DFT results

W10CuAg [Immm] / OFR2 (remark: doubtful: it includes the strain energy of another functional's geometry) / mixing energy relative to W5Ag and W5Cu in the Cmmm structure -0.022 meV per atom